Compound  Space group  System  Theory  V/N [Å3/atom]
Hf2STe3  C2/m  +1% biaxial strain in the (100) plane  r2SCAN+D3(BJ)  31